B8 aluminum monophosphide(10-10) surface, 15.5 Å thick | r2SCAN | mean distance to the nearest neighbour 2.485 Å | distance between the film's outermost nuclei 14.65 Å | shortest distance between two atoms 2.441 Å
Pb4SnS2Se3(11-20) surface in R-3m, No. 166, 6.4 Å thick | r2SCAN | mean distance to the nearest neighbour 2.742 Å | distance between the film's outermost nuclei 4.323 Å | shortest distance between two atoms 2.551 Å
MgZr2N(11-20) surface in R3m, No. 160, 4.9 Å thick | r2SCAN | mean distance to the nearest neighbour 2.375 Å | distance between the film's outermost nuclei 3.174 Å | shortest distance between two atoms 2.067 Å
columbite titanium(IV) oxide(110) surface, 10.5 Å thick | HSE06 | mean distance to the nearest neighbour 1.839 Å | distance between the film's outermost nuclei 9.234 Å | shortest distance between two atoms 1.781 Å
MgCdS2(100) surface in P-4m2, No. 115, 6.1 Å thick | HSE06 | mean distance to the nearest neighbour 2.436 Å | distance between the film's outermost nuclei 4.334 Å | shortest distance between two atoms 2.368 Å
LaScSe2, film with its surfaces parallel to the (11-20) planes, film thickness ~12 Å, plane indexed on the ordered lattice, Y replacing the outermost La atoms | PBEsol | mean distance to the nearest neighbour 2.722 Å | height between the outermost atoms 10.12 Å | distance from a replaced site to the nearest atom of the rest of the film 2.745 Å
Nb6PtGa(100) surface in I4/mmm, No. 139, 9.5 Å thick | r2SCAN | mean distance to the nearest neighbour 2.725 Å | distance between the film's outermost nuclei 7.902 Å | shortest distance between two atoms 2.663 Å
NaAuI3(100) surface in C2/m, No. 12, 11.0 Å thick | r2SCAN | mean distance to the nearest neighbour 2.741 Å | distance between the film's outermost nuclei 11.00 Å | shortest distance between two atoms 2.606 Å
Ba2Bi in I4/mmm, (100) surface, 10.4 Å film | r2SCAN | mean distance to the nearest neighbour 3.558 Å | distance between the film's outermost nuclei 9.766 Å | shortest distance between two atoms 3.418 Å
LaFe2Si, film with its surfaces parallel to the (11-20) planes, film thickness ~8 Å, plane indexed on the ordered lattice, Os replacing the outermost Fe atoms | PBEsol | mean distance to the nearest neighbour 2.420 Å | height between the outermost atoms 6.823 Å | distance from a replaced site to the nearest atom of the rest of the film 2.305 Å
SrAu2In(10-10) surface in P63/mmc, No. 194, 12.4 Å thick | r2SCAN | mean distance to the nearest neighbour 2.898 Å | distance between the film's outermost nuclei 10.56 Å | shortest distance between two atoms 2.780 Å
Y3Sc2(001) surface in C2/c, No. 15, 12.4 Å thick | r2SCAN | mean distance to the nearest neighbour 3.239 Å | distance between the film's outermost nuclei 11.18 Å | shortest distance between two atoms 3.040 Å